Computed values

At the PBEsol level, Zn2HfPbO6 in R3 shows a conduction-band effective mass of 0.28 m_0.
According to r2SCAN, MnRh in Pm-3m (+2% biaxial strain in the (001) plane) has a mean density of states in a window of roughly ±0.2 eV centred on E<sub>F</sub> of 0.907 states/eV per atom, a spin polarization around the Fermi energy of 63.27 %, a maximum local spin moment of 3.707 μB, an energy relative to the unstrained structure of 8.886 meV per atom and an average in-plane normal stress (+ tensile, − compressive) of 4.602 GPa. When unstrained MnRh (tetragonal CuAu (L1_0) type, P4/mmm) is measured, the ordered moment is 2.3 μB (for Mn, 77 K, neutron diffraction).
According to WC, oldhamite (CaS) (+1.5% biaxial strain in the (001) plane) (remark: doubtful) has a conduction-band effective mass of 0.43 m_0.
According to PBEsol, defect stannite Ga<sub>2</sub>S<sub>4</sub>Zn has a low-frequency dielectric constant of 9.
At the PBEsol level, NaCl-type LaP (+2.4% biaxial strain in the (001) plane, other dimensions held) shows an energy relative to the unstrained structure of 17.71 meV per atom and an average in-plane normal stress (+ tensile, − compressive) of 4.284 GPa.
At the r2SCAN level, CaGe<sub>2</sub>MgSi<sub>2</sub> in R3m, #160 (-1.5% uniaxial strain along [1-100]) shows a mean density of states in a window of roughly ±0.2 eV centred on E<sub>F</sub> of 0.162 states/eV per atom.
According to PBE, MgMn6Ge6 in P6/mmm has an atomic volume of 14 Å³/atom.
At the PBEsol level, VMoZn6 in P4/mmm (+1.6% biaxial strain in the (100) plane) shows a c of 7.692 Å, a calculated density of 8.179 g/cm^3, an average nearest-neighbor distance ⟨d<sub>NN</sub>⟩ of 2.654 Å, a minimum distance from V to its nearest neighbors of 2.648 Å, a maximum first-shell bond length around vanadium of 2.692 Å and a lattice strain Δd/d<sub>0</sub> of the (100) planes of -1.485 %.
At the PBE level, L10 MnPt (+3% uniaxial strain along [001]) (remark: doubtful: the run may have ended in a false, metastable or unconverged electronic or spin state) shows a mean density of states in a window of roughly ±0.4 eV centred on E<sub>F</sub> of 0.601 states/eV per atom and a maximum local spin moment of 3.369 μB. When unstrained MnPt (P4/mmm) is measured, the ordered moment is 4.3 μB (for Mn, atomically ordered).
At the LDA level, BaSrZr2O6 in Amm2 (+0.5% uniaxial strain along [001]) shows a calculated E<sub>g</sub> (direct) of 3.401 eV.
According to WC, Sc2Y2AlN5 in C2/m (remark: doubtful: the gap is so narrow that the bands may be inverted) has a directionally averaged hole effective mass (harmonic mean) of 0.399 m_0.
According to PBE, a 2D form of InS has a valence band maximum below the vacuum level of 6.3 eV.
At the PBE level, a sheet of Hg3Ga3Se2STe3 (on the lattice of In3Ga3Se2STe3) shows a work function φ of 5.6 eV.
According to optB88-vdW, GeSiS2Se2 in P1 (P1 order with 58% unlike pairs) (remark: doubtful: it includes the strain energy of another functional's geometry) has an E<sub>f</sub> of -0.4 eV/atom.
According to HSE06, MoS<sub>8</sub>Sn<sub>3</sub> in R-3m, #166 (remark: doubtful: a missing or small moment may come from starting with too little spin, or none) has a maximum local spin moment of 0.022 μB.
According to PBE, Mn<sub>2</sub>NiPdSb<sub>2</sub> in P-62m, #189 has a net magnetization of 1.2 μ_B/atom.
At the PET-MAD-S 1.6 (machine-learned potential) level, monoclinic O<sub>2</sub>Zr (-3% biaxial strain in the (001) plane) shows an energy relative to the unstrained structure of 25.53 meV per atom and an average in-plane normal stress (+ tensile, − compressive) of -11.64 GPa.
According to PBE, Ba<sub>2</sub>O<sub>6</sub>PbSn in P4/mmm, #123 has an atomic volume of 16 Å³/atom.
According to PBE, B2 AlIr has an atomic volume of 14 Å³/atom.
At the GFN1-xTB (tight binding) level, Ge<sub>11</sub>Si in Cm, #8 (-0.5% biaxial strain in the (010) plane) shows an energy relative to the unstrained structure of 0.448 meV per atom and an average in-plane normal stress (+ tensile, − compressive) of -0.608 GPa.
According to PBE, CdIn2SiO6 in P4/mmm (at 8 GPa) has a mean density of states in a window of roughly ±0.2 eV centred on E<sub>F</sub> of 0.203 states/eV per atom.
According to PBE, ordered Hf<sub>0.5</sub>Ti<sub>0.5</sub>O<sub>2</sub> in I-4m2, #119 (+2.25% shear strain between [110] and [001]) (remark: doubtful: the cells may differ in a second way, such as a distortion that only some of them made, so their differences needn't come from the stated change) has an energy relative to the unstrained structure of -0.582 meV per atom and a τ<sub>shear</sub> of 1.111 GPa.
According to r2SCAN, PdFe2 in Fmmm has a net magnetization of 2.1 μ_B/atom.
At the PBE level, AsSbSiZn in R3m, #160 (-1% biaxial strain in the (0001) plane) shows a calculated energy gap of 0.0 eV.